Cu3La3Sb4 (No. 220) by GW (G0W0@r2SCAN) -> calculated band gap 0.6 eV
NiPt6V (No. 123) by r2SCAN + spin-orbit coupling -> orbital moments (spins along c, Ni) 0.077 μB, orbital moments (spins along a, Ni) 0.049 μB